An O atom (bonded to 1 Si at 1.63 Å and 2 Zr at 2.17 to 2.33 Å; 4.8 Å from the defect's centre; 0.1 Å into the amorphous ZrO2 from the interface) at an O vacancy (charge +2; 2.8 Å into the amorphous ZrO2 from the interface) in a stack of a-ZrO2/a-SiO2 stack was studied in r²SCAN ΔSCF on HSE06 geometries (remark: atoms' shifts narrowly missed their lab check; one small model of the interface; includes a wider rearrangement of the stack; atoms move off their sites), where its ΔBE (O 1s, same atom, with defect minus without) equals 1.06 eV.
Within r²SCAN+rVV10, the reaction In-O + H2 → In-H + H-O of one molecule with one In-O bond in amorphous InGaZnO4 (at one 2.09 Å bond picked for a low transition state, with the attacked In bonded to 5 O, and the leaving O to 1 Zn and 2 In at angles of 93° and 132° to the bond) (remark: barely checked against measurements; a learned potential made the glass; other bonds change too; probably about 0.2 eV too low, to judge by coupled cluster on molecules; the search is unsure in glasses with a metal; reducing the cations instead may be far more favourable; includes a lasting rearrangement of the glass) is found to have an energy of the transition state with respect to the separated reactants (free molecule and glass) of 0.54 eV.
Within r²SCAN+rVV10 + harmonic transition-state theory on rescaled rev-vdW-DF2 geometries and vibrations, outward diffusion of O at the Ir(111) surface (the most weakly bound atom of an adsorbed layer of 15.5 O atoms/nm² (9 per cell), with the others left on the surface, from its most stable site 2.15 to 4.3 Å deep to that up to 2.15 Å deep) (remark: not checked against measurements; a lower route may have been missed; the saddle leads to a state with a displaced host atom) is found to have a log₁₀(k/s⁻¹) at 200 °C of -13.5, a log₁₀(k/s⁻¹) at 300 °C of -8.9 and a log₁₀(k/s⁻¹) at 400 °C of -5.6.
The reaction La-O + HF → La-F + H-O of one molecule with one La-O bond in La2Hf2O7 in the amorphous state (representative La–O bond of 2.4 Å, attacked La 7-coordinated by O, leaving O bonded to 1 Hf and 2 La at 100° and 106° to the bond, product state) was studied in r²SCAN+rVV10 (remark: a learned potential made the glass; other bonds change too; the molecule falls apart with no barrier; the attacked bond doesn't fully break), where its partial charge of the attacked lanthanum from Bader analysis equals 2.17 e, its net atomic charge of the leaving O from Bader analysis equals -1.36 e, its Bader charge on the F atom of the molecule equals -0.80 e and its Bader effective charge of the H atom that undergoes transfer equals 0.63 e.
gaseous Zr(OMe)4(NCMe)⁻ (doublet, rearranged, anion of: (acetonitrile)tetramethoxozirconium) was studied in ωB97X-D3(BJ), where its Hirshfeld charge q(Zr) equals 0.72 e and its Hirshfeld Nα − Nβ for the Zr atom equals 0.13.
Within ωB97X-D3(BJ), the bimolecular gas-phase O-transfer step from RuCl4 + N2O to RuOCl4 + N2 (remark: a ground state's spin is unsure) is found to have a Hirshfeld charge of Ru in the first reactant of 0.51 e.
Within r2SCAN meta-GGA, In2O3 (Ia-3) doped with bromine to 9.5×10²⁰ cm⁻³ (2.08% of the oxygen sites) (periodic array of neutral dopants, at the undoped r2SCAN lattice, site symmetry 1) (remark: not checked against measurements) is found to have a mean nearest-neighbour distance of bromine of 2.583 angstrom, a smallest first-neighbour distance around bromine of 2.467 angstrom, a maximum nearest-neighbour distance of Br of 2.712 angstrom, a displacement of the Br atom from its ideal lattice site of 0.39 angstrom and an average nearest-neighbor distance of the replaced atom in the undoped crystal of 2.188 angstrom.
Within r²SCAN+rVV10//rev-vdW-DF2, the reaction Ru(acac)2(CO)2* → Ru(acac)2(CO)* + CO* on Al-terminated RuAl(100) precovered with 11.2 H per nm² (1.61 nm² cell, acac: acetylacetonate) (remark: the same calculation in rev-vdW-DF2 missed its lab check on clean surfaces' barriers; any barrier to entering the layer is left out) is found to have a transition-state energy relative to the gas-phase reactant of -4.30 eV.
One N2 molecule in TiO2 in the amorphous state (lowest-energy site in one cell, centered 2.07 Å from the nearest atom of the pristine glass, shortest contact N–Ti 2.43 Å) was studied in PBE0-D3(BJ) on r²SCAN+rVV10 geometries (remark: not checked against measurements; a learned potential made the glass), where its dissolution energy (referenced to the free gas, negative if favorable) equals 1.22 eV.
An ordered alloy formed by replacing 1 out of every 8 In atoms with Ga in indium phosphide (space group F-43m, No. 216) (electrically neutral F-43m cell of In7GaP8, tensile test along [111], fully relaxed apart from the imposed strain) was studied in r2SCAN meta-GGA (remark: not checked against measurements; earlier instabilities weren't tested), where its tensile σ_ideal (first true-stress peak) equals 11.9 GPa, its critical engineering strain εc at peak tensile stress equals 13.8 % and its solute-induced relative change in the host's ideal strength in tension equals -5.4 %.
N-decorated O vacancy near the interface of amorphous La2O3 on amorphous SiO2 (0.5 angstroms inside the La2O3 (amorphous) from interface 1) was studied in HSE06 hybrid DFT (remark: one site in one model; not checked against measurements), where its ΔE_pass relative to N2 molecules, EF at mid-gap of a-La2O3 (negative = exothermic) equals -0.68 eV and its defect passivation energy using NH3 precursor, 3/2 H2 released, mid-gap Fermi level of amorphous La2O3 (negative = energy released) equals 0.44 eV.
Within r²SCAN+rVV10, Hf0.5Zr0.5O2 with the monoclinic P21/c structure and dual cation substitution by La (9.38%) and P (9.38%) (fully relaxed Hf13Zr13La3P3O64 supercell, one special quasi-random structure) is found to have an average clamped static dielectric constant of 21.7, a minimum principal static dielectric constant (clamped, constant strain) of 18.3, an intermediate principal static dielectric constant (strain-clamped) of 20.5 and a highest principal static k value at fixed strain of 26.4.
A vacancy–vacancy defect pair (V_O–V_Si) in orthorhombic disilicon dinitride oxide (space group Cmc21, No. 36) (charge-state-specific ground-state geometry) was studied in r2SCAN meta-GGA (remark: not checked against measurements), where its relaxation volume at charge -2, Fermi level at the top of the valence band equals 11.9 Å3, its V_rel (q = -2, EF = CBM) equals -9.4 Å3, its ∂E^f/∂ε_biax, (001) plane, tensile ε > 0, q = -2, EF = VBM equals -126 meV/% and its rate of change of formation energy with axial tensile strain, stress applied along [100] only, charge -2, electron chemical potential at the valence band maximum equals 0 meV/%.
Within rev-vdW-DF2, an ordered monolayer of the thiol C2H6S (R-SH → RS* + H*, R = ethyl, H* on a surface anion) on bare AlN(10-10) (remark: not checked against measurements; a small difference, which magnifies errors) is found to have an incremental reaction energy per added molecule (2.59 → 3.24 nm⁻², negative if exothermic) of -3.2 eV and an incremental reaction energy per added molecule (3.24 → 4.32 nm⁻², negative if exothermic) of -2.8 eV.
H at an interstitial site in zinc-blende aluminum phosphide ([defect] = 1×10²⁰ cm⁻³, q = -1, ignoring scattering from mobile carriers) was studied in HSE06 (partly with r²SCAN force constants) + T-matrix and Boltzmann transport (remark: the same calculation in r2SCAN missed its lab check on dopants that give free carriers; the defect's scattering is probably a little low; rough, as an atom is too loosely held to be harmonic), where its κL at 200 K equals 61.6 W m⁻¹ K⁻¹, its κL at 400 K equals 36.2 W m⁻¹ K⁻¹ and its κL at 600 K equals 25.9 W m⁻¹ K⁻¹.
A surface Si atom (bonded to O and 2 C, and to C of the adsorbate; 1.4 Å below the adsorbate-free surface's top heavy atom) beside reacted CH2 (turned into C2H5 (with CH3 from the slab, on Si)) on α-cristobalite SiO2(101) with 2.4 OSiMe3 and 2.4 OH per nm² (coverage 0.61 per nm²) was studied in PBEsol ΔSCF on r²SCAN+rVV10 geometries (remark: its lab check passed, but had no case like this; one of several forms of this termination; other products may be lower), where its Si 2p3/2 core ionization energy (relative to the vacuum level of the surface with no adsorbate, calibrated using one experimental peak) equals 105.51 eV and its ΔEB(Si 2p3/2) relative to the substrate line equals -2.07 eV.